r²SCAN+rVV10 predicts that a free-standing ZrO2 slab (parent phase: antipolar orthorhombic Pbca, orientation: (100), cation layers: 4) (orientation given in the axes of a 10.1 × 5.3 × 5.1 Å cell, both faces clean) (remark: not checked against measurements) has an average net cation charge from Bader analysis in cation layer 1 from the surface, mean of both surfaces of 2.59 e and an average net cation charge from Bader analysis in cation layer 2 from the surface, mean of both surfaces of 2.67 e.